DFT results

- h-BN-like AlN with 33.3% Yb substitution on the cation sublattice, layers constrained to be planar, stress-free, Al32Yb16N48 SQS supercell, one configuration: r2SCAN+rVV10 (remark: not checked against measurements) a-axis length 3.490 Å, c 4.478 Å
- O_i in a-InGaZnO4, site whose relaxed q = 0 state is a peroxy group, bonds in Å: first O to Ga 1.91 and In 2.13, second O to In 2.19 and 2.33: HSE06 (relaxed in HSE06) (remark: a learned potential made the glass; not checked against measurements, and a related check on crystals missed; the RPA puts such levels lower in energy; one site in one model; includes a lasting rearrangement of the glass) E_CBM - E(0/−2) 1.03 eV
- gas-phase dissociative ionization e⁻ + GaMe(NHtBu) → GaMe⁺ + NHtBu + 2 e⁻: B2GP-PLYP-D3(BJ)//ωB97X-D3(BJ) (remark: not checked against measurements) thermochemical threshold E_th(0 K) 9.71 eV
- gaseous BH3(OH2)⁺, doublet, cation of: aquatrihydridoboron: ωB97X-D3(BJ) largest H–B–O bond angle 115 °